First-principles data

ferroelectric orthorhombic HfO2, Lu substituting for Hf, charge +1, spin 1, about C1 symmetry, nucleus: Hf with 7 O at 2.05 to 2.21 Å, 2.16 Å from the atom with the most spin | HSE06 (remark: a lower, rearranged state exists; the electron may be partly the host's own; the isotropic part lacks core polarization) | ¹⁷⁷Hf isotropic hyperfine parameter a_iso: -10.7 MHz | axial part (A∥ − A_iso)/2 of the ¹⁷⁷Hf hyperfine tensor: 0.36 MHz